DFT results

At the HSE06 on r²SCAN geometries level, an In atom (neighbours O at 2.05, 2.12, 2.16, 2.29 and 2.44 Å; nearest metal Ga at 2.98 Å; 2.03 Å from the defect) with the most spin in its sphere at an O vacancy (charge +1; the missing O was bonded to 2 In and 2 Ga; nearest metals In at 2.0 Å, Ga at 2.1 Å, Ga at 2.3 Å, In at 2.6 Å and Zn at 2.9 Å) in amorphous InGaZnO4 (remark: not checked against measurements; a learned potential made the glass; it may ionize in a larger cell; this method's Ga and In couplings were 30 to 70% too small in two measured radicals; the isotropic part lacks core polarization; this form is never the stable one in HSE06) shows an isotropic ¹¹⁵In hyperfine coupling of 1997 MHz, a principal ¹¹⁵In hyperfine value (smallest in size) of 1939 MHz, a principal ¹¹⁵In hyperfine value (middle in size) of 1941 MHz and a principal ¹¹⁵In hyperfine value (largest in size) of 2110 MHz.